Crystal & Space group & Method & Result & expt. \\
\hline
CaAc2P2 & P4/nmm & DFT (r2SCAN) & ρ 5.39 g cm⁻³; cohesive energy per atom 4.57 eV per atom & - \\
MgHfOsSn & F-43m & DFT (r2SCAN) & ρ 12.06 g cm⁻³; energy relative to competing phases 225 meV atom⁻¹; cohesive energy per atom 5.12 eV per atom & - \\
K2NbI4F2 & I4/mmm & r²SCAN+rVV10 & ρ 4.03 g cm⁻³; energy relative to competing phases 13 meV atom⁻¹; cohesive energy per atom 3.63 eV per atom & - \\
Cs2NaFe3As4 & Ibam & DFT (r2SCAN) & ρ 4.67 g cm⁻³; energy relative to competing phases 13 meV atom⁻¹; cohesive energy per atom 3.21 eV per atom & - \\
Ca2Ir3Ga & R-3m & DFT (r2SCAN) & ρ 11.32 g cm⁻³; energy relative to competing phases 18 meV atom⁻¹; density of states at the Fermi energy 0.64 per eV per atom & - \\
RbIrTcF6 & F-43m & DFT (r2SCAN) & ρ 5.26 g cm⁻³; energy relative to competing phases 445 meV atom⁻¹; cohesive energy per atom 4.06 eV per atom & - \\
NiGaVO5 & C2/c & r²SCAN+U & ρ 4.61 g cm⁻³ & - \\
NaSi2N3 & Cmc21 & DFT (r2SCAN) & ρ 3.18 g cm⁻³; energy relative to competing phases -132 meV atom⁻¹; cohesive energy per atom 5.35 eV per atom & - \\
Sr4CrRuTc2O12 & P4/m & r²SCAN+U & ρ 6.14 g cm⁻³; energy relative to competing phases 5 meV atom⁻¹ & - \\
Pb2WO5 & C2/m & DFT (PBE) & ρ 7.48 g cm⁻³; energy relative to competing phases -19 meV atom⁻¹; cohesive energy per atom 5.48 eV per atom & - \\
Ag2PbSe3 & Cmc21 & r²SCAN+rVV10 & ρ 6.43 g cm⁻³; energy relative to competing phases 160 meV atom⁻¹; cohesive energy per atom 3.06 eV per atom; density of states at the Fermi energy 0.03 per eV per atom & - \\
CuVBr4 & P-42c & DFT (r2SCAN) & ρ 3.73 g cm⁻³; energy relative to competing phases 57 meV atom⁻¹; cohesive energy per atom 3.16 eV per atom & - \\
Mg3SbAs & C2/m & r²SCAN+rVV10 & ρ 3.44 g cm⁻³; energy relative to competing phases 10 meV atom⁻¹; cohesive energy per atom 2.89 eV per atom & - \\
BaLu2ZnO5 & Pmmn & DFT (r2SCAN) & ρ 8.70 g cm⁻³; energy relative to competing phases 43 meV atom⁻¹; cohesive energy per atom 6.04 eV per atom & - \\
1T-MnSe2 & - & r²SCAN+rVV10 & ρ 5.66 g cm⁻³; energy relative to competing phases -38 meV atom⁻¹; cohesive energy per atom 3.64 eV per atom; density of states at the Fermi energy 0.28 per eV per atom & - \\
SrAc2O4 & R-3m & DFT (r2SCAN) & ρ 7.85 g cm⁻³; energy relative to competing phases 52 meV atom⁻¹; cohesive energy per atom 6.26 eV per atom & - \\
Sr2Cd17 & R-3m & DFT (r2SCAN) & ρ 7.78 g cm⁻³; energy relative to competing phases 6 meV atom⁻¹; cohesive energy per atom 1.33 eV per atom; density of states at the Fermi energy 0.37 per eV per atom & - \\
MnNbI6 & Pnnm & r²SCAN+U+rVV10 & ρ 5.14 g cm⁻³; energy relative to competing phases 29 meV atom⁻¹ & - \\
W3O4Cl8 & P2 & r²SCAN+rVV10 & ρ 4.54 g cm⁻³; energy relative to competing phases 28 meV atom⁻¹; cohesive energy per atom 4.70 eV per atom; density of states at the Fermi energy 0.14 per eV per atom & - \\
GdNiSb & P63/mmc & DFT (r2SCAN) & ρ 8.68 g cm⁻³; energy relative to competing phases 66 meV atom⁻¹; cohesive energy per atom 4.62 eV per atom; density of states at the Fermi energy 0.32 per eV per atom & - \\
Li2Hg3S4 & Cm & r²SCAN+rVV10 & ρ 6.37 g cm⁻³; energy relative to competing phases 54 meV atom⁻¹; cohesive energy per atom 2.59 eV per atom & - \\
ZrTi2Nb & Pmmn & DFT (PBE) & ρ 6.13 g cm⁻³; energy relative to competing phases 68 meV atom⁻¹; cohesive energy per atom 5.87 eV per atom; density of states at the Fermi energy 1.16 per eV per atom & - \\
La6Co13Sb & I4/mcm & DFT (r2SCAN) & ρ 7.54 g cm⁻³; energy relative to competing phases 16 meV atom⁻¹; cohesive energy per atom 4.56 eV per atom; density of states at the Fermi energy 0.70 per eV per atom & - \\
BaFeON & I212121 & r²SCAN+rVV10 & ρ 5.87 g cm⁻³; cohesive energy per atom 5.07 eV per atom & - \\
CsNaCrF6 & F-43m & r²SCAN+U & ρ 3.49 g cm⁻³; energy relative to competing phases 45 meV atom⁻¹ & - \\
LiAgB2S5 & C2221 & DFT (r2SCAN) & ρ 2.67 g cm⁻³; energy relative to competing phases 12 meV atom⁻¹; cohesive energy per atom 4.09 eV per atom & - \\
NaZnSb & P4/nmm & r²SCAN+rVV10 & ρ 4.89 g cm⁻³; energy relative to competing phases 11 meV atom⁻¹; cohesive energy per atom 2.26 eV per atom; density of states at the Fermi energy 0.08 per eV per atom & - \\
BeCr3O6 & P21 & r²SCAN+U & ρ 4.71 g cm⁻³; energy relative to competing phases 7 meV atom⁻¹; density of states at the Fermi energy 0.32 per eV per atom & - \\
MgCuAs & P4/nmm & r²SCAN+rVV10 & ρ 5.55 g cm⁻³; energy relative to competing phases 14 meV atom⁻¹; cohesive energy per atom 3.43 eV per atom & - \\
Ba4Cu3MnO8 & P42/mmc & r²SCAN+U & ρ 6.20 g cm⁻³; energy relative to competing phases 48 meV atom⁻¹ & - \\
W2NiB3 & Cmcm & DFT (r2SCAN) & ρ 13.17 g cm⁻³; energy relative to competing phases 121 meV atom⁻¹; cohesive energy per atom 6.81 eV per atom; density of states at the Fermi energy 0.33 per eV per atom & - \\
Mn2GeSe4 & P-42m & DFT (r2SCAN) & ρ 4.60 g cm⁻³; energy relative to competing phases 31 meV atom⁻¹; cohesive energy per atom 3.56 eV per atom & Mn2GeSe4 (orthorhombic): density 5.062 g/cm³ (X-ray density from lattice parameters) \\